{"compound": "Li5 P3 V1", "space_group": "Imm2", "system": "double counting: fixed, bands: r2scan, kelvin: 600", "method": "r2SCAN+DMFT at 600 K with a fixed double counting", "magnetic ions' share of the states at the poorer edge of the gap by DMFT, taken as 0 if there is no gap or a wide band sets it [%]": 0.00}
{"compound": "Li5 N2 Ni1", "space_group": "P6/mmm", "system": "double counting: fixed, bands: pbesol, kelvin: 600", "method": "PBEsol+DMFT at 600 K with a fixed double counting", "magnetic ions' share of the states at the poorer edge of the gap by DMFT, taken as 0 if there is no gap or a wide band sets it [%]": 51}
{"compound": "Br6 Ca1 Cl6 Cr3 Cs1 Rb3", "space_group": "R-3", "system": "u: 6.2, double counting: following, kelvin: 600", "method": "r2SCAN+DMFT at 600 K with U = 6.2 eV", "magnetic ions' share of the states at the poorer edge of the gap by DMFT, taken as 0 if there is no gap or a wide band sets it [%]": 75}
{"compound": "O4 Sn1 V1", "space_group": "Cmmm", "method": "PBEsol+DMFT at 600 K", "magnetic ions' share of the states at the poorer edge of the gap by DMFT, taken as 0 if there is no gap or a wide band sets it [%]": 85}
{"compound": "Cd2 Fe1 Mg1 O8 Sn2", "space_group": "P2221", "system": "double counting: following, bands: pbesol, kelvin: 600", "method": "PBEsol+DMFT at 600 K", "magnetic ions' share of the states at the poorer edge of the gap by DMFT, taken as 0 if there is no gap or a wide band sets it [%]": 5}
{"compound": "Pd2VSe6", "space_group": "P-3m1", "system": "double counting: fixed, bands: r2scan, kelvin: 600", "method": "r2SCAN+DMFT at 600 K with a fixed double counting", "magnetic ions' share of the states at the poorer edge of the gap by DMFT, taken as 0 if there is no gap or a wide band sets it [%]": 0.00}
{"compound": "Pd5 Se1 Ti1", "space_group": "P4/mmm", "system": "double counting: fixed, bands: r2scan, kelvin: 600", "method": "r2SCAN+DMFT at 600 K with a fixed double counting", "magnetic ions' share of the states at the poorer edge of the gap by DMFT, taken as 0 if there is no gap or a wide band sets it [%]": 0.00}
{"compound": "N4 Ti3 V1", "space_group": "Pm-3m", "system": "double counting: fixed, bands: pbesol, kelvin: 600", "method": "PBEsol+DMFT at 600 K with a fixed double counting", "magnetic ions' share of the states at the poorer edge of the gap by DMFT, taken as 0 if there is no gap or a wide band sets it [%]": 0.00}
{"compound": "Au1 Cu8 Mn4 Ni3", "space_group": "P4/mmm", "system": "double counting: fixed, kelvin: 600", "method": "r2SCAN+DMFT at 600 K with a fixed double counting", "magnetic ions' share of the states at the poorer edge of the gap by DMFT, taken as 0 if there is no gap or a wide band sets it [%]": 0.00}
{"compound": "La3 P5 Ti1", "space_group": "P63/mcm", "method": "PBEsol+DMFT at 600 K with a fixed double counting", "magnetic ions' share of the states at the poorer edge of the gap by DMFT, taken as 0 if there is no gap or a wide band sets it [%]": 0.00}
{"compound": "MoMnC", "space_group": "P4/mmm", "method": "r2SCAN+DMFT at 600 K with a fixed double counting", "magnetic ions' share of the states at the poorer edge of the gap by DMFT, taken as 0 if there is no gap or a wide band sets it [%]": 0.00}
{"compound": "O1 V1 Zr3", "space_group": "Pm-3m", "method": "PBEsol+DMFT at 600 K with a fixed double counting", "magnetic ions' share of the states at the poorer edge of the gap by DMFT, taken as 0 if there is no gap or a wide band sets it [%]": 0.00}